{"formula": "La2YIn3Se5S", "sg": "P1", "xc": "DFT (r2SCAN)", "formation enthalpy [eV per atom]": -1.56}
{"formula": "MoRu10Co", "sg": "R-3", "case": "point defect Pd_Co, 1/4 substitution", "xc": "DFT (r2SCAN)", "near-Fermi-level density of states (DOS, window half-width ≈ 0.4 eV) [states/eV per atom]": 1.051}
{"formula": "TlBC4N4", "sg": "C2/c", "case": "point defect Ge_C, 1/16 substitution", "xc": "DFT (LDA)", "remark": "doubtful: it includes the strain energy of another functional's geometry", "substitution energy [eV]": 2.01}
{"formula": "La3AlO", "sg": "Pm-3m", "case": "neutral point defect Al_La, 40-atom host supercell, chemical potentials taken from the elemental phases", "xc": "DFT (PBEsol)", "remark": "doubtful", "defect formation enthalpy ΔHf [eV]": 1.87}